{"formula": "GaN (gallium nitride)", "case": "Al(Ga)–Ca(Ga), charge state -1", "xc": "DFT (r2SCAN)", "remark": "such values missed their lab check", "N 1s EB(defective) − EB(pristine) in the initial-state picture for an atom 1.2 Å from the defect centre [eV]": -1.65, "N 1s EB(defective) − EB(pristine) in the initial-state picture for an atom 2.4 Å from the defect centre [eV]": -0.46, "N 1s EB(defective) − EB(pristine) in the initial-state picture for an atom 2.5 Å from the defect centre [eV]": -0.50, "initial-state N 1s ΔBE referenced to the defect-free host (1 atom, distance to defect center 2.8 Å, algebraic minimum over 2 nonequivalent sites at that distance) [eV]": -1.41, "N 1s BE shift vs. defect-free bulk in the initial-state approximation (single atom 2.8 Å from the defect centre, higher-valued of 2 environments at this distance) [eV]": -1.30, "N 1s EB(defective) − EB(pristine) in the initial-state picture for an atom 3.4 Å from the defect centre [eV]": -0.59}